Computed values

crystal & case & theory & remark & quadrupole coupling C_Q of ⁷¹Ga [MHz] & field-gradient asymmetry η \\
\hline
reduced-density amorphous InGaZnO₄ (ρ = 5.24 g cm⁻³) & Ga atom (neighbours O at 1.91, 1.92, 1.95 and 2.12 Å; H at 1.57 Å; nearest metal Zn at 2.89 Å; 1.57 Å from the defect) at an O vacancy holding one H (charge -1; as H on metal; the missing O was bonded to 2 Ga and 1 Zn; nearest metals Zn at 1.5 Å, Ga at 1.7 Å, Ga at 2.1 Å, In at 3.3 Å and In at 3.8 Å) & r²SCAN & such values missed their lab check; a learned potential made the glass; metals trap two of the electrons, and in HSE06 such forms are almost never as stable as charge +1 & -17.3 & 0.59 \\